Calculated properties

| Crystal | Symmetry | System | Theory | Remark | Hf-177 isotropic HFCC [MHz] | ¹⁷⁷Hf anisotropic hyperfine parameter b (A∥ = a + 2b) [MHz] |
|---|---|---|---|---|---|---|
| monoclinic hafnium oxide | P2_1/c | Sn dopant on a Hf site neighboring a Lu dopant on a Hf site (Sn_Hf–Lu_Hf), charge 0, spin 1/2, about C1 symmetry, nucleus: Hf with 7 O at 2.00 to 2.32 Å, 2.15 Å from the atom with the most spin | PBEsol on HSE06 geometries | the isotropic part lacks core polarization | -14.5 | 1.53 |